DFT results

* hydroxylated cubic bixbyite Y$_{2}$O$_{3}$(111) (3.1 bridging OH/nm²), Hf atom (in Cl3Hf; bonded to 3 Cl, and to 3 O of the surface) of reacted HfCl4 (split into Cl3Hf (on O and Y) and Cl (on Y)), coverage 0.52 per nm²: r²SCAN on r²SCAN+rVV10 geometries (remark: other products may be lower) Bader charge of Hf (ground state) 2.49 e, Bader charge of Hf (with the core hole, counting its charge) 2.56 e, adsorbate's gain of Bader electrons with the core hole (which overstates the charge transfer) 0.55
* monoclinic HfO$_{2}$ ($\bar{1}$11) surface after fluorination (18.3 × 10¹⁴ F atoms/cm²), surface Hf atom (bonded to 4 F and 4 O; 2.2 Å below the adsorbate-free surface's top heavy atom; one of 2 alike) beside reacted SF4 (split into F3S (with no bond to the surface) and F (on Hf)), coverage 0.76 per nm²: r²SCAN on r²SCAN+rVV10 geometries (remark: the surface is metastable, as it has a lower form; other products may be lower) Bader charge of Hf (ground state) 2.73 e, Bader charge of Hf (with the core hole, counting its charge) 2.93 e, range of the initial-state Hf 4f7/2 shifts over the like atoms (highest less lowest) 0.09 eV